Computed values

r²SCAN run on C on O's site near the interface of amorphous SiO2 on amorphous InGaZnO4, 6.4 Å into the amorphous InGaZnO4 from interface 2 (remark: one site in one model; shallow levels aren't counted; includes a wider rearrangement of the stack; its depth differs with its charge) finished: equilibrium charge state over the entire bandgap of amorphous InGaZnO4 = 6 e